Computed values

We ran RPBE on the rock-salt PbTe(001) surface (space group Fm3̄m) (thickness t = 6.6 Å) and found that its conduction band minimum below the vacuum level is 3.1 eV. In experiments on PbTe (cubic, Fm-3m), the electron affinity is 4.6 eV (298 K).

When a (001) film of Ni₂Pt (parent-cubic {110} orientation, thickness of about 12 Å, with replacement of the outermost nickel by palladium) is calculated with r2SCAN meta-GGA, the DOS near EF (about ±0.2 eV) is 1.089 states/eV per atom, the spin polarization near EF is -61.70 % and the largest single-site spin moment (m_max) is 0.938 Bohr magnetons.